Computed values

r2SCAN+rVV10 gives a Bi substitutional on Se (site 4 of 4) in Pt₄SSe₄Te₃ (space group P1) (on 1 of 8 sublattice sites) (remark: doubtful: the average over energy may be far from the value at the Fermi level itself, and can even change the other way) a density of states within about 0.4 eV of the Fermi level of 0.304 states/eV per atom.

DFT-r2SCAN gives a Zn substitutional on Fe in Co₄FeZr (space group F4̄3m) (on 1 of 4 sublattice sites) a density of states within about 0.4 eV of the Fermi level of 0.914 states/eV per atom, a spin polarisation near the Fermi level of -55.48 %, a net spin moment of the cell of 31.52 μB and a largest spin moment on one atom of 3.113 μB.

DFT-HSE06 gives C substituting for N (site 1 of 2) in HfNb4MoN6 (space group R3) (8.33% C) a density of states within about 0.4 eV of the Fermi level of 0.186 states/eV per atom.

mBEEF gives a neutral Pd-on-Mg antisite in MgPd5Ga (space group P4/mmm) (28-atom cell) a density of states within about 0.4 eV of the Fermi level of 0.731 states/eV per atom.

HSE12s predicts that Cu₃GaGe₄Y₂ (space group P4̄m2) has a density of states within about 0.4 eV of the Fermi level of 0.152 states/eV per atom.

DFT-r2SCAN gives a neutral Ni vacancy (next to 10 Co, 1 Ni and 1 Pd) in Co11Pd3Ni2 (space group Pm) (32-atom cell) a density of states within about 0.4 eV of the Fermi level of 0.834 states/eV per atom, a spin polarisation near the Fermi level of -69.03 %, a net spin moment of the cell of 45.67 μB and a largest spin moment on one atom of 2.098 μB.

DFT-r2SCAN gives a neutral Cu vacancy in Sr2Cu3Al6 (space group P31m) (33-atom cell) a density of states within about 0.4 eV of the Fermi level of 0.410 states/eV per atom.

DFT-r2SCAN predicts that a neutral vacant Cr site (site 1 of 3) in CCr₃N₅Ti₃ (space group P3m1) (48 atoms per supercell) (remark: not the ground state) has a density of states within about 0.4 eV of the Fermi level of 0.367 states/eV per atom, a spin polarisation near the Fermi level of 39.82 %, a net spin moment of the cell of 28.41 μB and a largest spin moment on one atom of 2.567 μB.

DFT-r2SCAN predicts that Al₁₅AsMn₁₆ (space group Fm3̄m) has a density of states within about 0.4 eV of the Fermi level of 0.543 states/eV per atom, a spin polarisation near the Fermi level of -42.74 % and a largest spin moment on one atom of 3.369 μB.

DFT-HSE06 predicts that a Cu substitutional on Au in AuMg₃ (space group P6₃cm) (on 1 of 6 sublattice sites) has a density of states within about 0.4 eV of the Fermi level of 0.267 states/eV per atom.

DFT-PBEsol gives CrMo₂N₂Nb (space group P4mm) a density of states within about 0.4 eV of the Fermi level of 0.518 states/eV per atom, a spin polarisation near the Fermi level of 18.72 % and a largest spin moment on one atom of 1.950 μB.

vdW-DF-cx gives a neutral H interstitial in YIr3 (space group C2/m) (36-atom cell) a density of states within about 0.4 eV of the Fermi level of 0.866 states/eV per atom.

DFT-PBEsol gives Si substituting for C in Cr23C6 (space group Fm-3m) (1 in 6) a density of states within about 0.4 eV of the Fermi level of 0.891 states/eV per atom.

r2SCAN+rVV10 gives Li substituting for Si in Co2FeSi (space group Fm-3m) (1 in 8) a density of states within about 0.4 eV of the Fermi level of 0.181 states/eV per atom, a spin polarisation near the Fermi level of 70.90 %, a net spin moment of the cell of 45 μB and a largest spin moment on one atom of 3.052 μB.

r2SCAN+D3(BJ) predicts that Bi substituting for As in Zr3Ti3SiAs2 (space group P31m) (1 in 6) has a density of states within about 0.4 eV of the Fermi level of 0.528 states/eV per atom.

r2SCAN+SOC gives LaCuPdSb2 (space group Cmme) a density of states within about 0.4 eV of the Fermi level of 0.396 states/eV per atom.

rVV10 gives a Hf substitutional on Ti in Se₃TeTiZr (space group P3m1) (on 1 of 4 sublattice sites) (remark: doubtful) a density of states within about 0.4 eV of the Fermi level of 0.312 states/eV per atom.

HISS predicts that FeIr2Ga4 (space group C2/m) has a density of states within about 0.4 eV of the Fermi level of 0.227 states/eV per atom, a spin polarisation near the Fermi level of -24.90 % and a largest spin moment on one atom of 3.131 μB.

DFT-HSE06 gives a Hf substitutional on Ta in Ga₂NbTa₂ (space group P4/mbm) (on 1 of 12 sublattice sites) a density of states within about 0.4 eV of the Fermi level of 0.304 states/eV per atom.

vdW-DF-C09 predicts that a Ba substitutional on La in Ir₃LaPt₂ (space group P6/mmm) (on 1 of 6 sublattice sites) has a density of states within about 0.4 eV of the Fermi level of 0.894 states/eV per atom.

rVV10 gives a Li substitutional on Ag in AgMg₂Sc₃ (space group P4/mmm) (Li doping level: 11.1%) a density of states within about 0.4 eV of the Fermi level of 1.142 states/eV per atom.

DFT-PBEsol gives an In substitutional on Pd (next to 6 Pd, 1 Pt and 5 Sb) in Pd₃PtSb (space group C2/m) (on 1 of 18 sublattice sites) a density of states within about 0.4 eV of the Fermi level of 0.648 states/eV per atom.

DFT-HSE06 predicts that Cu₄LaPd₈ (space group C2/m) has a density of states within about 0.4 eV of the Fermi level of 0.322 states/eV per atom.

HISS gives neutral antisite Al on the In sublattice (10-fold site) in AlIn₅ (space group Fmmm) (24 atoms per supercell) a density of states within about 0.4 eV of the Fermi level of 0.394 states/eV per atom.